Calculated properties

gaseous MoCl4(OtBu)⁺, rearranged, cation of: (tert-butoxo)tetrachloromolybdenum; ωB97M-V//ωB97X-D3(BJ); spin multiplicity of the lowest electronic state: 1
gas-phase dissociation ZnMe(OH)⁻ → ZnMe + OH⁻; ωB97M-V//ωB97X-D3(BJ) (remark: not checked against measurements; more diffuse functions might bind the anion more; the ion is at best metastable); dissociation energy at 0 K: 2.40 eV
bare α-Al2O3(0001), ordered monolayer of the alcohol C4H10O (R-OH → RO* + H*, R = butyl, H* on a surface anion), 2.56 molecules per nm², 1 per cell; optB88-vdW on rev-vdW-DF2 geometries (remark: this kind of calculation missed its lab check; such changes were mostly too negative); ΔWF upon coating (vacuum-level offset, band bending not included): -0.55 eV
W(CO)6 adsorbed on bare α-quartz SiO2(0001), closed by siloxane bridges, coverage 0.70 per nm², intact; r²SCAN+rVV10; adsorbate charge state from Bader charge analysis (net charge, electron gain negative): 0.00 e; change in vacuum level on adsorption: -0.06 eV
rutile ZnF2 (space group P42/mnm); rev-vdW-DF2; d_min(F-F): 2.638 Å; nearest F–Zn separation: 2.038 Å; d_min(Zn-Zn): 3.165 Å
amorphous HfO2 with 6.7 OH per nm², HfI4 adsorbed on a full inhibitor layer of bis(dimethylamino)dimethylsilane (bound by SiMe2(NMe2)2 + H* → SiC4H12N* + C2H7N; 1.7 per nm²), less one molecule per cell,, 1.19 nm² cell; r²SCAN+rVV10 (remark: not checked against measurements; one patch of a glass that a learned potential made); non-dissociative adsorption energy (negative if bound): -1.33 eV
SiO2 on Si(001) (model 2), Si dangling bond (backed by three Si, a centre of the Pb family) near the interface, 1.3 Å into the Si from interface 2; HSE06 (remark: one site in one model; this method failed its lab check); effective correlation energy U_eff at charge state 0: 0.90 eV
10-cation-layer free-standing (11-20) slab of hexagonal wurtzite ZnO (P63mc), biaxially strained by -2%, no adsorbates; r²SCAN+rVV10 (remark: this method missed its lab check); deviation of the cation interplanar spacing d_1,2 from its bulk value (planes indexed from the surface, averaged over the two film surfaces): -15.3 %; deviation of the cation interplanar spacing d_2,3 from its bulk value (planes indexed from the surface, averaged over the two film surfaces): 3.9 %; deviation of the cation interplanar spacing d_3,4 from its bulk value (planes indexed from the surface, averaged over the two film surfaces): -1.6 %; deviation of the cation interplanar spacing d_4,5 from its bulk value (planes indexed from the surface, averaged over the two film surfaces): 0.9 %; deviation of the cation interplanar spacing d_5,6 from its bulk value (planes indexed from the surface, averaged over the two film surfaces): -0.6 %
the gas-phase dissociative ionization e⁻ + RuH(CO)3 → Ru(CO)3⁺ + H + 2 e⁻; PBE0-D3(BJ)//ωB97X-D3(BJ) (remark: not checked against measurements); reaction threshold energy from thermochemistry at 0 K: 10.05 eV
GaN:B (4.17 cat%), layered hexagonal structure with the layers fixed flat, in-plane lattice fixed to that of wurtzite (0001) at -1% biaxial strain, one Ga46B2N48 special quasirandom structure; r²SCAN+rVV10 (remark: the same calculation in HSE06 missed its lab check); calculated E_gap (counting any defect levels): 2.71 eV
zinc-blende AlAs, Si(Al)-H(i) associate, ground-state structure at each charge state q; HSE06 (remark: the pair may not be bound; not checked against measurements); Ω_rel for q = +2 with EF at the valence-band maximum: 7.1 Å3; ΔV_rel (q = +2, EF = EC): 0.4 Å3; biaxial strain coefficient of the defect formation energy ((001) plane, tensile positive), lowest value over all orientations, charge state +2, Fermi energy at the valence-band edge: -51 meV/%; upper bound over defect orientations of the formation energy change per unit tensile biaxial strain in the (001) plane, charge +2, Fermi level at VBM: -27 meV/%; strain sensitivity of the defect formation energy under [110] uniaxial tensile stress, signed minimum over orientations (q = +2, Fermi level at VBM): -42 meV/%; maximum strain derivative of the defect formation energy over orientations, uniaxial tension along [110], charge state +2, Fermi level at the VBM: -6 meV/%
gas-phase dissociation Mo(NtBu)2H2 → Mo(NtBu)2H + H; PBE0-D3(BJ)//ωB97X-D3(BJ) (remark: not checked against measurements); bond dissociation energy D_0: 2.96 eV
Ba- and Ta-codoped o-ZrO2 (Pca2₁), Ba at 3.12% and Ta at 6.25% of the cation sublattice, fully relaxed, one Zr29Ta2BaO64 special quasirandom structure (SQS), single-domain, x_1 along the long axis and x_3 along P, with P referenced to fluorite; r2SCAN (remark: not checked against measurements); elastic stiffness coefficient c44 (Voigt notation): 81 GPa; elastic stiffness coefficient c55 (Voigt notation): 77 GPa; elastic stiffness coefficient c66 (Voigt notation): 112 GPa
Al-substituted rutile TiO2 (8-f.u. supercell, 2 Al_Ti, 1 oxygen vacancy), fully strained (110) epilayer on MoO2, lowest-energy configuration sampled, SG P1, axes as in ideal rutile, a ≤ b; LDA (remark: not checked against measurements; the cell is polar, so this may be a frozen ferroelectric's response; undoped rutile TiO2 comes out much too soft; includes local shifts around the defects); ionic polarization P_ion (nominal charges): 9.8 μC/cm²
non-crystalline InGaZnO4, O atom (neighbours Ga at 1.85 Å (which has 4 O), Zn at 1.97 Å (5 O), In at 2.12 Å (5 O)), defect-free, melt-quenched sample 3, broadened by 1 eV, energy scale aligned to the experimental peak of ZnO; LAK with a full core hole on r²SCAN geometries (remark: not checked against measurements; a learned potential made the glass); maximum cross-section σ_max of the 1st of 3 O K-edge absorption peaks: 1.18 Mb; O K-edge XAS intensity at the top of peak 2 of 3 (as a cross section): 0.61 Mb; σ_abs at the 3rd of 3 O K-edge peaks: 0.47 Mb
3C-SiC, point defect Ti(C), 1E20 defects/cm3 of charge +2, Ti shifted off its lattice site (interstitial-like, adjacent vacancy), phonon scattering by carriers not included; r²SCAN + T-matrix and Boltzmann transport (remark: this method missed its lab check on dopants that give free carriers; the defect's scattering is probably a little low); average phonon-defect scattering rate at 2 THz: 0.57 ns⁻¹; average phonon-defect scattering rate at 3 THz: 3.7 ns⁻¹; average phonon-defect scattering rate at 4 THz: 19 ns⁻¹; average phonon-defect scattering rate at 6 THz: 250 ns⁻¹; average phonon-defect scattering rate at 8 THz: 260 ns⁻¹; average phonon-defect scattering rate at 12 THz: 200 ns⁻¹
an isolated pair of neutral As and Hg atoms, lowest electronic state found, spin-unrestricted; scalar-relativistic Hartree-Fock (remark: unlike r2SCAN's); net unpaired electron count at an internuclear distance of 0.35 Å: 5; net unpaired electron count at an internuclear distance of 2 Å: 3
bare NiAl (110) substrate, surface Al atom (bonded to 6 Ni and 2 Al, and to O of the adsorbate; 0.2 Å above the adsorbate-free surface's top heavy atom) beside intact adsorbed EtOH, adsorbed at an areal density of 1.08/nm²; PBEsol ΔSCF on r²SCAN+rVV10 geometries (remark: its lab check passed, but had no case like this); aluminum 2p3/2 core-electron binding energy shift (ΔCEBE) from the same level in the substrate: 0.43 eV
Al(111) with 3.6 Cl per nm² on its terrace, etch step *AlCl + *Cl → AlCl2(g) (the Al is an adatom, and takes Cl from the terrace), 1.10 nm² cell; rev-vdW-DF2//r²SCAN+rVV10 (remark: not checked against measurements; another form of the site takes a further ligand with no barrier; other bonds change too; the saddle may be that of another motion); ETS − EIS: 0.36 eV; transition-state energy relative to the adsorbed products: 0.45 eV
a free-standing (-101) film of 8 cation layers cut from monoclinic (P21/c) ZrO2, with 5 H2O taken up on each face per 35 Å² cell; r²SCAN+rVV10 (remark: not checked against measurements; some molecules are loosely bound and turn easily; sensitive to the arrangement of H; the k-mesh can miss a band edge); mean electron affinity χ of the two faces, referenced to the bulk conduction band minimum: 2.10 eV
Ta(110) with W in a quarter of its top layer; PBEsol (remark: the added element's arrangement is assumed); work function: 4.82 eV
gaseous TiCl4(PMe3)⁺, doublet, cation of: tetrachloro(trimethylphosphine)titanium; ωB97X-D3(BJ); zero-point energy EZP: 3.276 eV
amorphous In-Ga-Zn-O (In:Ga:Zn = 1:3:2), Zn atom (bonded to 5 O; 3.80 Å from the defect) at interstitial H (charge -1; as H on metal; nearest metals Zn at 1.7 Å, Zn at 2.1 Å, Ga at 2.5 Å, In at 3.2 Å and Zn at 3.4 Å); r2SCAN (remark: not checked against measurements; a learned potential made the glass; usually not the lowest form at this charge; without the cell's charged background, about 0.2 eV higher per unit of positive charge; with the core hole its sign may differ); initial-state chemical shift of the Zn 1s binding energy from its mean in the defect-free film: 0.08 eV; ΔEB(Zn 1s, initial state) with respect to the same site in the defect-free cell: -0.07 eV
Mg single atom on divacancy-defective freestanding h-BN monolayer; r²SCAN+rVV10 (remark: not checked against measurements; leaving the opening costs more); energy barrier for passing through the monolayer from the landing site: 0.19 eV